crystal & symmetry & functional & formation enthalpy [eV atom⁻¹] \\
\hline
AgCu2PTe4 & I-42m & r²SCAN & 0.0 \\